trigonal Ta₂W (P-3m1), (0001) surface plane, thickness t = 8.5 Å / EAM (force field) / surface energy: 2.90 J/m²
monoclinic Au₆In₃Sb₂ (P2₁/c) / PET-OMat-S (machine-learned potential) (remark: without LO-TO splitting) / highest zone-center phonon frequency: 151 cm⁻¹